DFT (PBEsol) run on α-cristobalite SiO2(101) with a single-silanol density of 4.9 nm⁻², band of the bend of OH bonded to Hf (mixed with the torsion of OH bonded to Si; one mode per cell) at the reacting site before the step O-HfCl2(OH)* + H2O → O-HfCl(OH)2* + HCl (earlier: HfCl4 binds at O-H and loses Cl as HCl, then H2O replaces the grafted group's Cl with OH, releasing HCl), in-plane cell area of 1.6 nm² (remark: not checked against measurements) finished: IR band intensity per simulation cell (electric field along the surface normal) = 22 km/mol